TiZrO4 (space group P-421m), (100) surface, 7.2 Å film; vdW-DF-cx (remark: doubtful: it includes the strain energy of another functional's geometry); surface energy: 1.29 J/m²
indium mononitride (InN), (10$\bar{1}$0) slab, 6.1 Å thick film; GGA-PBE (remark: doubtful: it includes the strain energy of another functional's geometry); surface energy: 1.21 J/m²